cesium calcium magnesium fluoride Cs$_2$CaMgF$_6$ [Fm-3m] by r2SCAN+D3(BJ) → lowest optical phonon at the zone centre (negative if imaginary) 88.75 cm⁻¹, mean electronic relative permittivity 2.346, long-wavelength refractive index (mean over directions) 1.532, birefringence (extraordinary less ordinary index) 0.000
Ge2 S1 Se3 [C2] by LDA → lowest optical phonon at the zone centre (negative if imaginary) 48.24 cm⁻¹
Ru$_2$CuAl$_3$ intermetallic [Cmmm], same cell size and shape as Ru$_2$AuAl$_3$ by HSE06 → lowest optical phonon at the zone centre (negative if imaginary) 135.2 cm⁻¹
indium aluminum nitride In$_2$AlN$_3$ [P3m1], under 15 GPa by r2SCAN → lowest optical phonon at the zone centre (negative if imaginary) 59.87 cm⁻¹, mean lattice thermal conductivity at 300 K 66.51 W/(m K), lattice thermal conductivity across the c axis at 300 K 76.70 W/(m K), lattice thermal conductivity along the c axis at 300 K 46.15 W/(m K), mean lattice thermal conductivity at 300 K with a single isotope of each element 66.92 W/(m K)
GaNbO$_4$ (gallium orthoniobate) [Cmcm] by PBEsol → lowest optical phonon at the zone centre (negative if imaginary) 125.6 cm⁻¹, mean electronic relative permittivity 4.161, long-wavelength refractive index (mean over directions) 2.040
Al2 Bi1 Sb1 Te4 [P2/m], under 1 GPa by PBEsol → lowest optical phonon at the zone centre (negative if imaginary) -31.33 cm⁻¹
Cu2 S1 Te2 Zr1 [C2/m] by PBEsol → lowest optical phonon at the zone centre (negative if imaginary) 39.25 cm⁻¹
ScAgCd$_2$ intermetallic [Fm-3m] by PBEsol → lowest optical phonon at the zone centre (negative if imaginary) 111.3 cm⁻¹
HfPtSSe3 [P3m1], at 1.5 GPa by r2SCAN+D3(BJ) → lowest optical phonon at the zone centre (negative if imaginary) 28.87 cm⁻¹
SrCaLi2Sn2 [P-3m1] by PET-OMAD-S (machine-learned potential) → lowest optical phonon at the zone centre (negative if imaginary) 68.37 cm⁻¹
Al4 As5 In4 P3 [Cm] by PBEsol → lowest optical phonon at the zone centre (negative if imaginary) 41.88 cm⁻¹
F2 Mn2 O1 Sr2 Te2 [I4/mmm], [110] axis strained uniaxially by -0.5% by HSE06 → lowest optical phonon at the zone centre (negative if imaginary) 71.33 cm⁻¹